Simulation summary

formula, symmetry, system, method, remark, result
Sc2Ge2S5, -, "N at the S position (next to 6 Ge) in a sheet, doped with 20% nitrogen", GGA-PBE, doubtful, work function 6.47 eV
triclinic HfZrTi2O8, "P1, no. 1", -, GGA-PBE, -, energy of mixing from ZrTiO4 and HfTiO4 in the Pc structure 0.220 meV/atom
TaWMo2Se8, -, sheet, GGA-PBEsol, doubtful, density of states within about 0.4 eV of the Fermi level 0.371 states/eV per atom
trigonal Pd3CuSn4(10-10) slab, "P-3m1, no. 164", 7.1 Å thick film, GGA-PBE, -, mean distance to the nearest neighbour 2.656 Å; distance between the film's outermost nuclei 5.581 Å; shortest distance between two atoms 2.586 Å
orthorhombic In3AsSb2(010) slab, "Imm2, no. 44", 20.7 Å thick film, PBE0+D3(BJ), -, ionization potential 5.23 eV
orthorhombic hafnium zirconate, "Pmmn, no. 59", -, MACE-MPA-0 (machine-learned potential), -, volume 11.5 Å³ per atom
monoclinic WMoO4, "Cm, no. 8", -, HSE, -, calculated smallest direct gap 2.201 eV
trigonal barium silicide, -, "La at the Ba position, site fraction 1/9", GGA-PBE, -, substitution energy -0.46 eV
orthorhombic plumbous oxide, "Pmn21, no. 31", "2D sheet, 1L nanosheet", PBE+D3(BJ), -, cleavage energy 0.40 J/m²
tetragonal AlGaP2, "P-4m2, no. 115", "neutral vacancy on the Al sublattice, supercell size: 32 atoms, reference: pure elements", GGA-PBE, doubtful: it includes the strain energy of another functional's geometry, defect formation energy 4.88 eV
Ge5STe4, Cm, "(010) surface, 4.1 Å film", GGA-PBE, -, ionization potential 4.51 eV
MoWSi4, Cmmm, "(010) surface, 11.7 Å film", GGA-PBEsol, -, surface energy 2.71 J/m²
trigonal InGa3Se4, "P3m1, no. 156", "neutral native Se interstitial, supercell size: 32 atoms, reference: pure elements", PBE+D3(BJ), -, defect formation energy 0.50 eV
tetragonal Pd3Pt5, "I4/mmm, no. 139", -, PET-OMat-S (machine-learned potential), -, bulk modulus 214 GPa
GeBiSbS4, R3m, "sheet, 1 layer", rev-vdW-DF2, doubtful, electron affinity 5.22 eV
TiSi, Cmmm, "(100) surface, 7.2 Å film", DFT-LDA, -, work function 4.13 eV